DFT results

gaseous XeF⁺, singlet, cation of: xenon monofluoride / ωB97X-D3(BJ) / Hirshfeld charge of the xenon atom 1.00 e / Hirshfeld charge of the fluorine atom 0.00 e
gaseous XeF3⁺, singlet, cation of: xenon trifluoride / ωB97X-D3(BJ) / Hirshfeld charge of the xenon atom 1.22 e / minimum Hirshfeld charge on a single F atom -0.11 e / highest net charge on an individual fluorine atom from Hirshfeld population analysis 0.00 e